Task: estimate the rev-vdW-DF2 result for the indium tantalum selenide InTaSe4 (P2/c, no. 13) (uniaxial [100] strain of +2%, laterally clamped).
Answer: density of states within about 0.4 eV of the Fermi energy 0.228 states/eV per atom

Q: What does r2SCAN+D3(BJ) give for the yttrium sulfide Y2S3 (C2/m, no. 12)?
A: The average high-frequency dielectric constant is 5.415 and the long-wavelength index of refraction (isotropic average) is 2.327.
Experimentally, Y2S3 (P21/m) has a refractive index of 2.61 (at 589 nm).